With rev-vdW-DF2, we obtain for CH3C(CH)OH adsorbed on the Ir(111) surface (remark: some starts fell apart, so it may be short-lived) a d(C_ads–Ir_surf), shortest of 2.02 Å, a d(O_ads–Ir_surf), shortest of 2.25 Å, a max. C-H bond length (adsorbate) of 1.11 Å, a maximum C-C bond length within the adsorbate of 1.50 Å, a r(C–O) within the adsorbate of 1.45 Å and a r(O–H) within the adsorbate of 0.98 Å.